## Mo<sub>2</sub>C (space group Pbcn), Li diffusion via vacancies, on the Mo site, paired with a V_Mo, axes a < c < b
optB86b-vdW on r²SCAN geometries results
remark: not checked against measurements
impurity–vacancy binding energy (positive if attractive): 0.32 eV

## RhAl (space group Pm-3m), Ag migration by the vacancy mechanism, on Rh's site, paired with a vacancy of Rh
PBEsol on r²SCAN geometries results
remark: not checked against measurements
impurity–vacancy binding energy (positive if attractive): 0.16 eV

## Ni<sub>2</sub>Al<sub>3</sub> (space group P-3m1), Ru diffusion via vacancies, replacing nickel, with a nickel-site vacancy as its partner
optB86b-vdW on r²SCAN geometries results
remark: not checked against measurements
impurity–vacancy binding energy (positive if attractive): 0.09 eV

## Ni<sub>2</sub>Si (space group Pnma), Zr diffusion via vacancies, Ni-substitutional, in a pair with V_Ni, axes chosen so that c > a > b
RPBE on r²SCAN geometries results
remark: not checked against measurements
impurity–vacancy binding energy (positive if attractive): 0.37 eV

## PtAl<sub>2</sub> (space group Fm-3m), Ta diffusion via vacancies, replacing aluminum, with an aluminum-site vacancy as its partner
PBEsol on r²SCAN geometries results
remark: not checked against measurements
impurity–vacancy binding energy (positive if attractive): 0.14 eV

## MoC (space group P-6m2), Ta diffusion via vacancies, replacing molybdenum, with a molybdenum-site vacancy as its partner
optB86b-vdW on r²SCAN geometries results
remark: not checked against measurements
impurity–vacancy binding energy (positive if attractive): 0.21 eV

## ZrSi<sub>2</sub> (space group Cmcm), Pt diffusion via vacancies, on Zr's site, paired with a Zr vacancy, axes c < a < b
optB86b-vdW on r²SCAN geometries results
remark: not checked against measurements; the host rearranges differently round the pair and the lone vacancy
impurity–vacancy binding energy (positive if attractive): -0.04 eV

## Ti<sub>2</sub>AlN (space group P6<sub>3</sub>/mmc), Re diffusion via vacancies, replacing aluminum, with an aluminum-site vacancy as its partner
RPBE on r²SCAN geometries results
remark: not checked against measurements
impurity–vacancy binding energy (positive if attractive): 0.02 eV

## MoP (space group P-6m2), Au diffusion via vacancies, replacing molybdenum, with a molybdenum-site vacancy as its partner
PBEsol on r²SCAN geometries results
remark: not checked against measurements; a structure wasn't relaxed in its final electronic state
impurity–vacancy binding energy (positive if attractive): 0.30 eV

## Ni<sub>3</sub>Si (space group Pm-3m), Cd diffusion via vacancies, replacing nickel, with a nickel-site vacancy as its partner
PBEsol on r²SCAN geometries results
remark: not checked against measurements
impurity–vacancy binding energy (positive if attractive): 0.46 eV

## Ti<sub>2</sub>AlC (space group P6<sub>3</sub>/mmc), Hf diffusion via vacancies, replacing aluminum, with an aluminum-site vacancy as its partner
optB86b-vdW on r²SCAN geometries results
remark: not checked against measurements
impurity–vacancy binding energy (positive if attractive): 0.03 eV

## Nb<sub>2</sub>N (space group P-31m), Bi diffusion via vacancies, replacing niobium, with a niobium-site vacancy as its partner
PBEsol on r²SCAN geometries results
remark: not checked against measurements; the host rearranges differently round the pair and the lone vacancy
impurity–vacancy binding energy (positive if attractive): 1.67 eV

## TaSi<sub>2</sub> (space group P6<sub>2</sub>22), Hf diffusion via vacancies, replacing tantalum, with a tantalum-site vacancy as its partner
RPBE on r²SCAN geometries results
remark: not checked against measurements
impurity–vacancy binding energy (positive if attractive): 0.10 eV

## ScAl (space group Pm-3m), Ca diffusion via vacancies, Ca substituting for Al together with an Al vacancy as the initial state, whose lowest-energy solute-vacancy complex places Ca on an Sc site
RPBE on r²SCAN geometries results
remark: not checked against measurements; the host rearranges differently round the pair and the lone vacancy
impurity–vacancy binding energy (positive if attractive): 0.36 eV

## RuSi (space group Pm-3m), Au migration by the vacancy mechanism, on Ru's site, paired with a vacancy of Ru
optB86b-vdW on r²SCAN geometries results
remark: not checked against measurements; may not be converged with the cell's size
impurity–vacancy binding energy (positive if attractive): 0.49 eV

## RuTi (space group Pm-3m), Au diffusion via vacancies, replacing titanium, with a titanium-site vacancy as its partner
r2SCAN results
remark: not checked against measurements; may not be converged with the cell's size
impurity–vacancy binding energy (positive if attractive): -0.26 eV

## TaN (space group P-6m2), Mn migration by the vacancy mechanism, on N's site, paired with a vacancy of N
RPBE on r²SCAN geometries results
remark: not checked against measurements
impurity–vacancy binding energy (positive if attractive): 0.89 eV

## Re (space group P63/mmc), K migration by the vacancy mechanism, on Re's site, paired with a vacancy of Re
optB86b-vdW on r²SCAN geometries results
remark: not checked against measurements; may not be converged with the cell's size
impurity–vacancy binding energy (positive if attractive): 1.78 eV

## Mo3Al (space group Pm-3n), La migration by the vacancy mechanism, on Mo's site, paired with a vacancy of Mo
PBEsol on r²SCAN geometries results
remark: not checked against measurements
impurity–vacancy binding energy (positive if attractive): 2.81 eV

## ZrC (space group Fm-3m), In migration by the vacancy mechanism, on Zr's site, paired with a vacancy of Zr
RPBE on r²SCAN geometries results
remark: not checked against measurements
impurity–vacancy binding energy (positive if attractive): 2.68 eV

## Mo<sub>3</sub>Si (space group Pm-3n), Cd diffusion via vacancies, replacing molybdenum, with a molybdenum-site vacancy as its partner
r2SCAN results
remark: not checked against measurements
impurity–vacancy binding energy (positive if attractive): 1.64 eV

## V<sub>2</sub>N (space group P-31m), K diffusion via vacancies, replacing vanadium, with a vanadium-site vacancy as its partner
optB86b-vdW on r²SCAN geometries results
remark: not checked against measurements
impurity–vacancy binding energy (positive if attractive): 2.78 eV

## OsAl (space group Pm-3m), La diffusion via vacancies, La substituting for Os together with an Os vacancy as the initial state, whose lowest-energy solute-vacancy complex places La on an Al site
optB86b-vdW on r²SCAN geometries results
remark: not checked against measurements; the host rearranges differently round the pair and the lone vacancy
impurity–vacancy binding energy (positive if attractive): 0.46 eV

## HfB<sub>2</sub> (space group P6/mmm), Sc diffusion via vacancies, replacing hafnium, with a hafnium-site vacancy as its partner
RPBE on r²SCAN geometries results
remark: not checked against measurements; may not be converged with the cell's size
impurity–vacancy binding energy (positive if attractive): -0.17 eV